Calculated properties

| Crystal | Symmetry | Case | Method | Remark | Result |
|---|---|---|---|---|---|
| monoclinic hafnium oxide | - | P incorporated on the O sublattice (P_O), charge 0, spin 1/2, on the O site with 3 Hf at a mean 2.08 Å, about C1 symmetry, nucleus: O with 4 Hf at 2.14 to 2.31 Å, 2.98 Å from the atom with the most spin | PBEsol on HSE06 geometries | this charge is never the stable one | isotropic ¹⁷O hyperfine constant A_iso -12.3 MHz; oxygen-17 anisotropic hyperfine constant b, defined by A∥ = a + 2b -3.48 MHz; ¹⁷O nuclear quadrupole coupling e²Qq/h -0.93 MHz; local spin population from Voronoi analysis 0.027 electrons |
| α-quartz silica | P3_221 | Nb incorporated on the Si sublattice (Nb_Si), charge -1, spin 1, about C2 symmetry, nucleus: O with 2 Si at 1.61 to 1.62 Å, 3.53 Å from the atom with the most spin, mean of 2 alike | PBEsol on HSE06 geometries | - | isotropic ¹⁷O hyperfine constant A_iso -1.91 MHz; oxygen-17 anisotropic hyperfine constant b, defined by A∥ = a + 2b -0.22 MHz; ¹⁷O nuclear quadrupole coupling e²Qq/h -5.28 MHz; local spin population from Voronoi analysis 0.005 electrons |
| alpha-Al2O3 | R-3c | Si on Al's site next to a vacancy of O, charge 0, spin 1/2, about C1 symmetry, nucleus: O with 4 Al at 1.84 to 2.04 Å, 4.18 Å from the atom with the most spin | DFT-HSE06 | this charge is never the stable one | isotropic ¹⁷O hyperfine constant A_iso -56.8 MHz; oxygen-17 anisotropic hyperfine constant b, defined by A∥ = a + 2b -5.65 MHz; ¹⁷O nuclear quadrupole coupling e²Qq/h 2.51 MHz; electric field gradient asymmetry parameter 0.37; local spin population from Voronoi analysis 0.051 electrons; s-orbital spin population in the atom's PAW sphere 0.006 electrons |